formula, symmetry, case, theory, result
Cu3Ta13, Amm2, -, HISS, theoretical band gap Eg 0.0 eV
Al5 B2 N5 P2, "R3m, rhombohedral", -, rev-vdW-DF2, mean density of states in a window of roughly ±0.4 eV centred on EF 0.272 states/eV per atom
Cu1 O6 Pb1 Pt2, "Cmmm, orthorhombic", constrained to the PbPdPt2O6 lattice, r²SCAN, mean density of states in a window of roughly ±0.2 eV centred on EF 0.418 states/eV per atom; spin polarization around the Fermi energy -40.12 %; highest spin moment of any atom 0.410 μ_B
Mg4 Pt2 Sr1 Y1, "Amm2, orthorhombic", uniaxially strained by +1% along [100], r²SCAN, volume per atom 23 Å3/atom